Sr2FeO4 in P4/nmm / r²SCAN+U+rVV10 / density 4.94 g/cm³ / states at Fermi level 0.108 per eV per atom
NiBi3 in Pnma / r²SCAN+rVV10 / density 10.90 g/cm³ / energy above competing phases 13 meV/atom / cohesive energy 3.13 eV/atom / states at Fermi level 0.46 per eV per atom [lab value: density 10.9 g/cm³ (single crystal, X-ray density, X-ray diffraction)]
MgIn2Se2S2 in R-3m / DFT-r2SCAN / density 4.29 g/cm³ / cohesive energy 3.49 eV/atom
TiV2O7 in P21/m / r²SCAN+rVV10 / density 3.95 g/cm³ / energy above competing phases 41 meV/atom / cohesive energy 6.20 eV/atom
YRhTl5 in P4/mmm / DFT-r2SCAN / density 11.63 g/cm³ / energy above competing phases 72 meV/atom / cohesive energy 3.05 eV/atom / states at Fermi level 0.36 per eV per atom
Y5Co2 in C2/c / DFT-PBE / density 5.32 g/cm³ / energy above competing phases -5 meV/atom / cohesive energy 4.58 eV/atom / states at Fermi level 1.28 per eV per atom
LaNiSn in Pnma / DFT-r2SCAN / density 7.81 g/cm³ / energy above competing phases -5 meV/atom / cohesive energy 4.60 eV/atom / states at Fermi level 0.69 per eV per atom
LiAgIn2Te4 in I-4 / DFT-r2SCAN / density 5.26 g/cm³ / energy above competing phases 0 meV/atom / cohesive energy 2.87 eV/atom
Co3MnF12 in P-1 / r²SCAN+U / density 3.96 g/cm³ / energy above competing phases 16 meV/atom
Sc2CoNi3Sn2 in Pn-3m / DFT-PBEsol / density 8.00 g/cm³ / states at Fermi level 0.48 per eV per atom
Sr2Pd3O8 in R-3m / DFT-PBE / density 5.53 g/cm³ / cohesive energy 4.26 eV/atom
CaMg2AlN3 in P63mc / DFT-r2SCAN / density 3.02 g/cm³ / cohesive energy 4.46 eV/atom
NpPt2Si2 in P4/nmm / DFT-r2SCAN / density 12.94 g/cm³ / energy above competing phases -49 meV/atom / cohesive energy 6.03 eV/atom / states at Fermi level 0.62 per eV per atom
ilmenite-type ZnTiO3 / DFT-r2SCAN / density 5.20 g/cm³ / energy above competing phases 9 meV/atom / cohesive energy 5.59 eV/atom [lab value: density 5.16 g/cm³]
Ce2W9O27 in Cmmm / DFT-r2SCAN / density 7.66 g/cm³ / energy above competing phases -4 meV/atom / cohesive energy 6.63 eV/atom / states at Fermi level 0.18 per eV per atom
ZrTi3Ni12 in Pnnm / DFT-r2SCAN / density 8.30 g/cm³ / cohesive energy 5.17 eV/atom / states at Fermi level 0.166 per eV per atom